* otherwise H-covered Si(110), band of the Si-H stretch of SiH bonded to three Si (2 modes per cell) at the reacting site before the step Si2H5* → SiH* + SiH4(g) (at two bonded surface atoms (Si-Si2H5 and Si-H)), 1.3 nm² cell: PBEsol (remark: not checked against measurements) infrared intensity (per cell, field normal to the surface) 12 km/mol
* Cu(111) with Si in a quarter of its top layer: r²SCAN+rVV10 (remark: the added element's arrangement is assumed) d-band centre of top-layer Cu relative to the Fermi level -2.83 eV
* unsupported (11-20) slab of corundum-type α-Al2O3 (space group R-3c) containing 6 cation layers, indexed with a = 4.8 Å, b = 4.8 Å, c = 13.0 Å, coverage of 2 H2O per 36 Å² on each surface: one-shot HSE06 on r²SCAN+rVV10 orbitals and geometries (remark: not checked against measurements; sensitive to the arrangement of H) change in ionisation energy from the bare film (from the bulk band edge, mean of both faces) -2.33 eV
* aqueous [NbOF4(H2O)]⁻ ion, octahedrally coordinated, singlet spin state: ωB97M-V/SMD//B3LYP-D4 with 12 explicit outer waters total intrinsic atomic orbital charge on the outer waters -0.05 e
* interstitial H in amorphous InGaZnO4 of low density (5.24 g/cm³), charge +1, as a hydroxyl whose O is bonded to In at 2.07 Å, In at 2.11 Å, with the next O 2.0 Å from H: r2SCAN (remark: a learned potential made the glass; this method's wavenumbers just missed their lab check) harmonic O-H stretch wavenumber 3480 cm-1, O-H bond length 0.978 Å, Bader charge of H 0.61 e
* a-InZnO (In:Zn = 1:3), O atom (bonded to 1 In and 3 Zn at 1.93 to 2.17 Å), defect-free, melt-quenched sample 2: HSE06 on r²SCAN geometries (remark: such values missed their lab check; a learned potential made the glass; the sign means little, as η is near 1) quadrupole coupling C_Q of ¹⁷O -3.46 MHz
* cubic Al3Sc(2 1 0) slab in Pm-3m, outer planes as cut: AlSc/Al2/AlSc/Al2 at depths of 0.0/0.9/1.8/2.7 Å: r²SCAN+rVV10//rev-vdW-DF2 (remark: not checked against measurements) work function 3.22 eV
* fluorine substituting for oxygen in amorphous indium gallium oxide with In:Ga = 1:5, Ga–O bond distances of 1.84, 1.90 and 1.98 Å at this oxygen site before the defect is introduced: r2SCAN (remark: a learned potential made the glass; not checked against measurements; one site in one model; in a larger cell the conduction band may take its electrons) transition level below conduction band (+1/-1) -0.80 eV
* amorphous 3:1:2 indium-gallium-zinc oxide, O atom (bonded to 2 In and 2 Zn; 2.68 Å from the defect) at interstitial H (charge +1; as a hydroxyl; nearest metals Zn at 2.3 Å, Zn at 2.3 Å, Zn at 2.5 Å, In at 2.6 Å and In at 2.7 Å): HSE06 on r²SCAN geometries (remark: such values missed their lab check; a learned potential made the glass; the sign means little, as η is near 1) quadrupole coupling C_Q of ¹⁷O -2.00 MHz
* loss of one H atom from adsorbed CH3C(CH3)NH to the Co/Si-terminated CoSi(100) surface, leaving CH3C(CH3)N* and H*: rev-vdW-DF2 (remark: not checked against measurements) reaction energy (each species adsorbed separately) 0.15 eV
* Al adatom on fcc Al(110), unreconstructed: PBEsol + transition-state theory with r²SCAN vibrations (remark: the same calculation in r2SCAN missed its lab check; this ideal face wouldn't be stable in equilibrium) log10 of the defect's own diffusion coefficient in cm²/s at 300 °C (across [-110]) -5.7
* clean W(110), reaction HfCp(NMe2)3 → C11H22HfN3* + H* (by C-H scission; HfCp(NMe2)3 = (cyclopentadienyl)tris(dimethylamido)hafnium) at a full inhibitor layer of diethyl sulfide (bound by Et2S → C2H5S* + C2H5*; 2.7 per nm²), less one molecule per cell,, surface cell area 1.48 nm², p = 10 Pa: transition-state theory on r²SCAN+rVV10 (remark: not checked against measurements; an unconfirmed saddle; assumes that the H is carried off; the inhibitors move aside, over an unknown barrier; with estimated vibrations) log10 of the net rate per site in s⁻¹, ignoring competing reactions (150 °C) 2.9, log10 of the net rate per site in s⁻¹, ignoring competing reactions (250 °C) 1.0, log10 of the net rate per site in s⁻¹, ignoring competing reactions (350 °C) -0.3
* 4H-CSi, interstitial Ir atom (Ir_i), net spin moment: 1 μB for charge 0, 0 μB for charge -1: HISS mass-weighted displacement ΔQ between the charge states (0/-1) 3.20 amu^½ Å, largest displacement of an atom between the charge states (0/-1) 0.27 Å
* TiO2 (rutile), epitaxial (001) film, 50% of the misfit to RhO2 accommodated elastically, space group P42/mnm, undistorted rutile axes with a ≤ b: r²SCAN+rVV10 (remark: this method missed its lab check; r2SCAN+rVV10 missed a lab check of how strain shifts anatase's soft mode; undoped rutile TiO2 comes out much too soft) soft-mode frequency along a 135 cm-1, soft-mode frequency along b 135 cm-1, soft-mode frequency along c 128 cm-1, soft-mode share of the ionic permittivity along a 0.97, soft-mode share of the ionic permittivity along b 0.97, soft-mode share of the ionic permittivity along c 1
* gas-phase dissociative electron attachment e⁻ + nBuOH → CH2CH2OH⁻ + C2H5, parent molecule: 1-butanol: B2GP-PLYP-D3(BJ)//ωB97X-D3(BJ) (remark: not checked against measurements) thermochemical threshold energy at 0 K 3.06 eV
* surface reaction C5H5* + O* → cyclo[CCHCHCHCH]* + OH* over Mo(321): RPBE//rev-vdW-DF2 (remark: not checked against measurements) reaction energy (each species adsorbed separately) 0.38 eV
* oxygen-vacancy–nitrogen complex near the interface of an amorphous HfO2 film on amorphous InGaZn4O7, 1.0 Å into the a-HfO2 from interface 1: HSE06 (remark: one site in one model; the glass itself may hold the carrier; includes a wider rearrangement of the stack; this method missed its lab check) transition level above valence band of amorphous InGaZn4O7 (+2/+1) 1.99 eV, transition level above valence band of amorphous InGaZn4O7 (+1/-1) 2.21 eV
* VN in P-6m2, Cu migration by the vacancy mechanism, on N's site, paired with a vacancy of N: r2SCAN (remark: not checked against measurements) solute-vacancy binding energy (positive if they attract) 0.50 eV
* a-HfO2 (6.7 OH/nm²), Si atom (in Cl5Si2; bonded to 3 Cl and Si) of reacted Si2Cl6 (split into Cl5Si2 (on O) and Cl (with no bond to the surface)), coverage 0.84 × 10¹⁴ cm⁻²: r²SCAN on r²SCAN+rVV10 geometries (remark: one small patch, and a learned potential made the glass; other products may be lower) Bader charge of Si (ground state) 2.01 e, Bader charge of Si (with the core hole, counting its charge) 1.35 e, adsorbate's gain of Bader electrons with the core hole (which overstates the charge transfer) 0.12
* bare Ru(0001), reaction Hf(NMe2)4 → C8H23HfN4* + H* (by C-H scission; Hf(NMe2)4 = tetrakis(dimethylamido)hafnium) at a full inhibitor layer of ethanethiol (bound by EtSH → C2H5S* + ½ H2; 6.3 per nm²), less one molecule per cell,, 1.57 nm² cell: r²SCAN+rVV10 (remark: not checked against measurements) transition-state energy (relative to the separated reactants) 1.05 eV, activation barrier (from the adsorbed state) 1.71 eV, shift of the transition-state energy by the inhibitor (inhibited less uninhibited surface, each at its best site) 4.63 eV
* F + Mo system (two neutral atoms in free space), lowest electronic state found, interaction energy divided by the bare nuclear Coulomb repulsion: scalar-relativistic r²SCAN (remark: not checked against measurements) screening function (0.2 Å apart) 0.265, screening function (0.25 Å apart) 0.207, screening function (0.3 Å apart) 0.162, screening function (0.35 Å apart) 0.129, screening function (0.4 Å apart) 0.104, screening function (0.45 Å apart) 0.0853
* reaction Hf(CH3)2(Cp)* → Hf(CH3)(Cp)* + CH3* on Si-terminated HfSi(210) (axes b < c < a): rev-vdW-DF2 Hf-C distance in the transition state (breaking bond) 3.33 Å, magnitude of the transition state's imaginary frequency (rigid slab) 82 cm-1, net Bader charge on the adsorbate in the transition state -0.31 e, zero-point correction to the forward barrier -0.06 eV
* the reaction CHCHCHCHCHO* + O* → CHCHCHCHCO* + OH* on Rh(111): RPBE//rev-vdW-DF2 (remark: a lower path, on which other bonds change too, may exist) activation barrier from the separately adsorbed reactants 1.75 eV
* amorphous 2:1:3 indium-gallium-zinc oxide, Ga atom (bonded to 4 O; 3.54 Å from the defect) at an O vacancy holding one H (charge +1; as H on metal; the missing O was bonded to 2 In, 1 Ga and 1 Zn; nearest metals In at 2.1 Å, In at 2.3 Å, Ga at 2.3 Å, Zn at 3.0 Å and Zn at 3.4 Å): r2SCAN (remark: such values missed their lab check; a learned potential made the glass; the sign means little, as η is near 1) quadrupole coupling C_Q of ⁷¹Ga 13.6 MHz, field-gradient asymmetry η 0.93
* the gas-phase dissociative electron attachment e⁻ + RuF2 → RuF + F⁻: B2GP-PLYP-D3(BJ)//ωB97X-D3(BJ) (remark: not checked against measurements) thermochemical threshold energy at 0 K 1.83 eV
* wurtzite CdS in P63mc, interstitial C atom (C_i): HSE06 (remark: a lower state may be missing; this method missed its lab check) transition level above valence band (+3/+1) 0.77 eV, transition level below conduction band (+3/+1) 1.46 eV, transition level above valence band (+1/0) 1.47 eV, transition level below conduction band (+1/0) 0.76 eV
* indium-vacancy–hydrogen complex near the interface of an amorphous Al2O3 film on amorphous In3GaZn2O8, 2.3 Å into the a-In3GaZn2O8 from interface 1: HISS (remark: one site in one model; the glass itself may hold the carrier; the passivant doesn't stay bonded at the defect; the defect moves or rebonds away from this site; includes a wider rearrangement of the stack; its depth differs with its charge; the same calculation in HSE06 missed its lab check) transition level above valence band of amorphous In3GaZn2O8 (+3/+2) 0.66 eV
* Al substituting for Si at the Σ9 (221)[1-10] symmetric tilt grain boundary in fluorite CoSi2, Si substitutional site, 3.6 Å off the boundary plane, 1 solute/1.27 nm²: r2SCAN (remark: not checked against measurements) segregation energy from a substitutional site in bulk CoSi2 (negative if bound) -0.10 eV
* amorphous In-Ga oxide (In:Ga = 3:1), In atom (neighbours O at 2.11, 2.14, 2.15, 2.21, 2.34 and 2.40 Å; nearest metal In at 3.24 Å; 2.05 Å from the defect) at an O vacancy (charge +2; the missing O was bonded to 2 In and 1 Ga; nearest metals In at 2.1 Å, Ga at 2.4 Å, In at 2.8 Å, In at 3.1 Å and In at 3.5 Å): LAK ΔSCF on r²SCAN geometries (remark: not checked against measurements; a learned potential made the glass; includes a lasting rearrangement of the glass; without the cell's charged background, about 0.2 eV higher per unit of positive charge) core-level In 3d binding-energy shift (relative to its element's mean in the defect-free film) 0.38 eV
* one Re atom on free-standing pristine monolayer 1T-PtS2: r²SCAN+rVV10 (remark: this method missed its lab check; may not be converged; a second code binds it more weakly) binding energy (at its deepest site, against the free atom, positive if bound) 4.94 eV, energy relative to the free atom (at the transition state for passing through) -3.20 eV
* gas-phase dissociative ionization e⁻ + SnH3(iPr) → SnH3⁺ + iPr + 2 e⁻: B2GP-PLYP-D3(BJ)//ωB97X-D3(BJ) (remark: not checked against measurements) thermochemical threshold energy at 0 K 10.14 eV
* amorphous SiO2 with 4.1 OH per nm², HfCl4 adsorbed on a full inhibitor layer of butyltrihydroxysilane (bound by Si(nBu)(OH)3 + H* → SiC4H11O2* + H2O; 2.8 per nm²), 1.45 nm² cell: r²SCAN+rVV10 (remark: one patch of a glass that a learned potential made; the slab has a lower form) shortest distance from the molecule's Hf to an inhibitor's O 2.27 Å, height of the precursor's Hf above the undisturbed layer's top heavy atom -0.8 Å, net Bader charge of the adsorbed molecule -0.09 e